Q: What does r2SCAN meta-GGA give for a neutral H vacancy in RbMgH3 in Pm-3m (40-atom cell)?
A: The total spin magnetic moment of the cell is 1 Bohr magnetons and the highest spin magnetic moment among all atomic sites is 0.035 Bohr magnetons.

Q: What does r2SCAN meta-GGA give for a neutral Li interstitial in MgO in R-3m (under -2.4% of biaxial strain in the (111) plane, 32-atom cell) (remark: doubtful)?
A: The total spin magnetic moment of the cell is 0.341 Bohr magnetons and the highest spin magnetic moment among all atomic sites is 0.007 Bohr magnetons.

Q: What does DFT (PBEsol) give for a neutral Zn vacancy defect ($\mathrm{v_{Zn}}$) (site 2 of 2) in trigonal magnesium zinc oxide (MgZn$_{2}$O$_{3}$) in P31m, No. 157 (simulation box of 36 atoms) (remark: doubtful: the moment doesn't fit the electron count, so bands are partly filled on this k-mesh)?
A: The total spin magnetic moment of the cell is 1.886 Bohr magnetons and the highest spin magnetic moment among all atomic sites is 0.240 Bohr magnetons.

Q: What does WC give for a neutral Sc vacancy in ScAlN2 in P4/mmm (32-atom cell) (remark: doubtful)?
A: The total spin magnetic moment of the cell is 0.464 Bohr magnetons and the highest spin magnetic moment among all atomic sites is 0.044 Bohr magnetons.

Q: What does DFT (PBEsol) give for a neutral Zn vacancy (site 1 of 2) in MgCdZn2O4 in P1 (32-atom cell)?
A: The total spin magnetic moment of the cell is 2 Bohr magnetons and the highest spin magnetic moment among all atomic sites is 0.270 Bohr magnetons.

Task: estimate the optB86b-vdW result for a neutral Ge vacancy in Ge3Si3N8 in P-6 (28-atom cell).
Answer: total spin magnetic moment of the cell 3.921 Bohr magnetons and highest spin magnetic moment among all atomic sites 0.577 Bohr magnetons

Q: What does PBEsol+D3(BJ) give for a substitutional N impurity at the O site ($\mathrm{N_{O}}$) (next to 1 Ge and 2 Sn) in orthorhombic SnGeO$_{4}$ in Cmmm, No. 65 (1/16 substitution)?
A: The total spin magnetic moment of the cell is 1 Bohr magnetons and the highest spin magnetic moment among all atomic sites is 0.292 Bohr magnetons.

Q: What does DFT (PBE) give for Zn substituting for Ga in wurtzite GaN in P63mc (1 in 18) (remark: doubtful)?
A: The total spin magnetic moment of the cell is 0.300 Bohr magnetons and the highest spin magnetic moment among all atomic sites is 0.042 Bohr magnetons.

Task: estimate the DFT (PBE) result for a neutral interstitial Li atom ($\mathrm{Li_{i}}$) in orthorhombic PZT 50/50 in Amm2, No. 38 (simulation box of 30 atoms) (remark: doubtful: the moment doesn't fit the electron count, so bands are partly filled on this k-mesh).
Answer: total spin magnetic moment of the cell 0.850 Bohr magnetons and highest spin magnetic moment among all atomic sites 0.264 Bohr magnetons

Q: What does PBE+D3(BJ) give for a neutral Li interstitial in SnSi5C6 in P3m1 (48-atom cell) (remark: doubtful)?
A: The total spin magnetic moment of the cell is 0.087 Bohr magnetons and the highest spin magnetic moment among all atomic sites is 0.009 Bohr magnetons.

Task: estimate the PBE+D3(BJ) result for a substitutional Cl impurity at the S site ($\mathrm{Cl_{S}}$) in trigonal Ga$_{4}$Te$_{2}$SeS in P3m1, No. 156 (1/4 substitution) (remark: doubtful: the moment doesn't fit the electron count, so bands are partly filled on this k-mesh).
Answer: total spin magnetic moment of the cell 0.653 Bohr magnetons and highest spin magnetic moment among all atomic sites 0.047 Bohr magnetons

Q: What does DFT (PBEsol) give for a neutral Al vacancy in InAlO3 in R3c (40-atom cell)?
A: The total spin magnetic moment of the cell is 2.999 Bohr magnetons and the highest spin magnetic moment among all atomic sites is 0.303 Bohr magnetons.

Q: What does r2SCAN+rVV10 give for a neutral Hf vacancy (site 2 of 2) in SnGeHf2O8 in Cmm2 (24-atom cell)?
A: The total spin magnetic moment of the cell is 4 Bohr magnetons and the highest spin magnetic moment among all atomic sites is 0.652 Bohr magnetons.

Task: estimate the DFT (PBEsol) result for a neutral interstitial Cu atom ($\mathrm{Cu_{i}}$) in rutile-type calcium bromide (simulation box of 24 atoms).
Answer: total spin magnetic moment of the cell 1 Bohr magnetons and highest spin magnetic moment among all atomic sites 0.183 Bohr magnetons

Q: What does DFT (PBEsol) give for a substitutional La impurity at the Sr site ($\mathrm{La_{Sr}}$) in cubic barium strontium fluoride (BaSr$_{3}$F$_{8}$) in Pm-3m, No. 221 (1/6 substitution)?
A: The total spin magnetic moment of the cell is 0.924 Bohr magnetons and the highest spin magnetic moment among all atomic sites is 0.198 Bohr magnetons.

Task: estimate the DFT (PBE) result for a neutral Ga vacancy defect ($\mathrm{v_{Ga}}$) (site 3 of 4) in monoclinic InGa$_{4}$P$_{4}$Sb in Cm, No. 8 (simulation box of 30 atoms) (remark: doubtful: the moment doesn't fit the electron count, so bands are partly filled on this k-mesh).
Answer: total spin magnetic moment of the cell 1.662 Bohr magnetons and highest spin magnetic moment among all atomic sites 0.210 Bohr magnetons